Simulation summary

## Zn6SeTe5 (Pm), neutral Te vacancy (site 1 of 5), 24-atom cell
HSE06 results
calculated width of the largest electronic gap close to E_F: 1.280 eV
calculated energy separation between the highest filled and lowest empty states: 1.280 eV

## Cs₂CaI₂Cl₂ (No. 139)
GGA-PBEsol results
harmonic mean of the directional hole effective masses: 1.211 m₀

## AgSi₂As₃ (No. 9)
GGA-PBEsol results
ΔH_f: 0.03 eV per atom

## Hf₂TaNbC₄ (No. 139), neutral V_Hf, 32-atom supercell, elemental reference states
GGA-PBEsol results
ΔE_f: 7.18 eV

## Fe₃SnGe(101̄1) surface (No. 166), 17.0 Å slab
GGA-PBEsol results
surface energy γ: 1.48 J/m^2

## spinel magnesium orthogermanate, Cu_Ge, 25% Cu doping
GGA-PBEsol results
net magnetic moment of the simulation cell (spin only): 3 μB
largest local magnetic moment (spin contribution): 1.012 μB

## MgZnO₂ (No. 33)
r²SCAN results
ΔH_f: -2.30 eV per atom

## RbMgSb(100) surface (No. 129), 21.8 Å slab
HSEsol+SOC results
E_vac − E_VBM: 3.62 eV

## TaNbWSi6 (Fmm2)
r²SCAN+D3(BJ)-ATM results
atomic volume: 14.0 Å³ per atom

## PdZrSb₂(100) surface (No. 129), 8.5 Å slab
r²SCAN+SOC results
N(E) within ~0.2 eV of E_F: 0.652 states/eV per atom

## MnFe3CoNi (P4mm), (110) surface, 6.9 Å film
HSEsol results
magnetic moment per atom: 2.57 μB per atom

## ScZr₃In₃(0001) surface (No. 176), 12.2 Å slab
HSE06 results
remark: doubtful: it includes the strain energy of another functional's geometry
surface energy γ: 1.24 J/m^2

## Y4NiRu3Ga (Cm)
r²SCAN results
atomic volume: 20.3 Å³ per atom

## K₂SrBe₂F₈ (No. 166), Mg_Be, 1 of 8 replaced
HSE06 results
a-axis length: 5.511 Å
cell parameter along the c axis: 20.57 Å
mean dopant–neighbour distance over the 4 closest atoms: 1.831 Å
relative variation of the volume per atom: 2.695 %

## PdTeI (No. 131)
OFR2 results
N(E) within ~0.4 eV of E_F: 0.500 states/eV per atom

## SrCa₂WN₄ (No. 31), K_Sr, 1 of 4 replaced
BLYP results
calculated width of the largest electronic gap close to E_F: 2.870 eV
calculated energy separation between the highest filled and lowest empty states: 0.000 eV

## TiRh₂Al₃ (No. 123)
PET-OMAD-S (machine-learned potential) results
atomic volume: 14.1 Å³ per atom

## InBiS₂, (100) slab, ~12 Å thick, indexed on the ordered crystal's axes, outermost S replaced by O
HSE06 results
remark: doubtful
workfunction: 3.95 eV

## Ti₂Rh(110) surface (No. 139), 6.4 Å slab
HSE06 results
remark: doubtful: it includes the strain energy of another functional's geometry
surface energy γ: 2.39 J/m^2

## YAu₂In, (110) slab, slab thickness of about 7 Å
v2-sregTM results
N(E) within ~0.2 eV of E_F: 0.478 states/eV per atom

## dibismuth tetroxide (No. 2), Ru_Bi (6-fold site), 1 of 12 replaced
PET-OMat-S (machine-learned potential) results
substitutional energy: -0.13 eV

## Ir₄Rh₂Co₂Al₇Ga (No. 12), small pair separation
HSE06 results
remark: doubtful: it includes the strain energy of another functional's geometry
E_int of the pair (< 0 for attraction): -0.002 eV

## Hf₂TaGe₆ (No. 21), neutral V_Ge (next to 5 Ge, 4 Hf and 1 Ta), periodic cell with 36 atoms
HISS results
N(E) within ~0.4 eV of E_F: 0.292 states/eV per atom

## TiMo₂Se₆ (No. 156), Sb_Se (site 6 of 6), 1 of 24 replaced
mBEEF results
remark: doubtful: it includes the strain energy of another functional's geometry
substitutional energy: 1.96 eV